DFT results

Crystal	Space group	System	Theory	Result
monoclinic BiCdS<sub>2</sub>Br	No. 12	F-on-S substitution (F<sub>S</sub>), Wyck. 4i, x/a = 0.36, y/b = 0, z/c = 0.95	r2SCAN with HSE06 band edges	emission linewidth at room temperature for hole capture by the 0 charge state 0.55 eV
ZnTi(BO3)2	P21/c	interstitial O	r2SCAN with HSE06 band edges	emission bandwidth at room temperature for electron capture by a center of charge -1 0.83 eV